Calculated properties

AMSET without the carriers' screening of phonons (r2SCAN's bands fitted to HSE06's, with spin-orbit coupling) predicts that Tl2CdSnTe4 (#121) (temperature: 900, bands: hse06, carriers: holes, doping: 19) has a hole mobility at 900 K (AMSET) of 11 cm2/V·s, an AMSET hole mobility along the second-best axis at 900 K of 14 cm2/V·s, a ratio of POP to total scattering rate for holes in the pristine crystal at T = 900 K of 94 %, a Fröhlich scattering rate for holes in the pristine material at 900 K of 301.6 per ps, a μp from AMSET at 900 K and 10¹⁹ holes/cm³ of 11 cm2/V·s and a p-type conductivity at p = 10¹⁹ cm⁻³ and 900 K (AMSET) of 17 S/cm. r2SCAN+rVV10 predicts that MgAl2S4 (#166) has a formation energy per atom of -1.38 eV atom⁻¹.